Computed values

At the ωB97X-D3(BJ) level, gaseous CoH2⁻ (triplet, anion of: cobalt dihydride) shows a Co Hirshfeld charge of -0.44 e, a Hirshfeld charge on each H atom of -0.28 e, a Hirshfeld ρs(Co) of 2.00 and a Hirshfeld spin population ρ_spin of each H of 0.00. According to GGA-PBEsol, Ni4P2Zr (P4_2/mnm) (DFT-r2SCAN optimised crystal structure) has a ballistic conductance per unit area across the (001) plane of 0.670 ×10¹⁵ S/m², a ballistic conductance per unit area across the (100) plane of 0.590 ×10¹⁵ S/m², a ballistic conductance per unit area across the (110) plane of 0.601 ×10¹⁵ S/m², a ballistic conductance per unit area across the (101) plane of 0.650 ×10¹⁵ S/m² and a ballistic conductance per unit area across the (111) plane of 0.637 ×10¹⁵ S/m².